Calculated properties

defect complex of an oxygen vacancy and an added fluorine atom near the a-Al2O3/a-In3GaZn2O8 heterointerface, within non-crystalline Al2O3, 5.2 Å from interface no. 1; HSE06 hybrid DFT (remark: one site in one model; a nearby site is lower; a lower state of another sort isn't counted; a lower structure may be missing; not checked against measurements); binding energy relative to interstitial F 4.8 Å into amorphous Al2O3, bound positive, Fermi level at the amorphous In3GaZn2O8 valence band edge 2.16 eV; binding energy (positive if bound) relative to interstitial F 4.8 Å into the amorphous Al2O3, Fermi level at mid-gap of amorphous In3GaZn2O8 2.16 eV; binding energy of F relative to interstitial F at 4.8 Å into the amorphous Al2O3, positive for bound, E_F at the a-In3GaZn2O8 CBM 2.16 eV